Calculated properties

## Si(001)-(2×1):Br surface, apart from the reacting sites, reaction AsH3(g) → AsH2* + H* (dissociative adsorption) at the two atoms of one dimer (bare Si and bare Si), 2.36 nm² cell
HSE06-D3(BJ)//r²SCAN+rVV10 with a CCSD(T) cluster correction results
remark: not checked against measurements
adsorption energy prior to reaction, negative for binding: -1.21 eV
ΔE_rxn from the separated reactants to the product: -2.67 eV

## silanol-terminated SiO2(101) in the α-cristobalite structure, α_OH = 4.9 OH/nm² (single silanols only), reaction O-MoOCl3* + H2O → O-MoCl3(OH)2* (addition across a double bond; following O-H* + MoOCl4 → O-MoOCl3* + HCl; the grafted Mo is bonded to one O of the surface), 1.63 nm² cell
HSE06-D3(BJ)//r²SCAN+rVV10 results
remark: not checked against measurements
adsorption energy prior to reaction, negative for binding: -0.85 eV
ΔE_rxn from the separated reactants to the product: 0.40 eV
E_rxn at the most stable site found (product vs. separated reactants): 0.26 eV